ordered Sc0.5In0.25Al0.25N in Pmm2, tin at the scandium position (site 2 of 4), dopant: Sn, 12.5%; SG4; calculated max. energy gap near EF 1.440 eV; calculated occupied-unoccupied gap 0.000 eV
ordered Sn0.5Ge0.5Te1.5S0.5 in P1; PET-MAD-S 1.6+D3(BJ) (machine-learned potential); elastic-constant Debye temperature TD 161.4 K
Ag14GaSn in Amm2, neutral Ag vacancy (site 6 of 7), 32-atom cell; r²SCAN; average outward movement of the atoms coordinating the defect site -0.038 angstrom; maximum displacement of a host atom from its unrelaxed position 0.170 angstrom
AlMgRh2 in P4/mmm, neutral aluminum-on-magnesium antisite defect, 32-site supercell; r²SCAN; electronic density of states near the Fermi level (within about 0.4 eV) 0.267 states/eV per atom